First-principles data

- K$_2$MgCoH$_6$ (space group P-3m1): DFT (r2SCAN) density 2.002 g/cm³, mean distance to the nearest neighbour 1.868 Å, lattice constant a 5.769 Å, lattice constant c 4.820 Å, mean distance from the Mg site to its 6 nearest neighbours 1.985 Å